DFT results

| Compound | Space group | System | Functional | Remark | Result |
|---|---|---|---|---|---|
| titanium tantalum carbide Ti7TaC4 | R3m | neutral titanium-site vacancy (site 3 of 3), 24-atom supercell | PBEsol | - | electronic DOS in a window of about ±0.4 eV centered on the Fermi energy 0.612 states/eV per atom |
| TiW2NbSe8 | P-6m2 | Mo substituting for W, 1 in 8 | HSE06 | doubtful: the cells may differ in a second way, such as a distortion that only some of them made, so their differences needn't come from the stated change | electronic DOS in a window of about ±0.4 eV centered on the Fermi energy 0.217 states/eV per atom |
| Pd4Au7 | P-1 | (100) surface, 9.6 Å film | LDA | - | electronic DOS in a window of about ±0.2 eV centered on the Fermi energy 0.507 states/eV per atom |
| rhombohedral double perovskite Ba2BiTaO6 | - | zinc replacing bismuth, 1 of 4 replaced | r²SCAN | doubtful | net spin magnetisation per cell 0.407 μB; highest spin magnetic moment among all atomic sites 0.021 μB |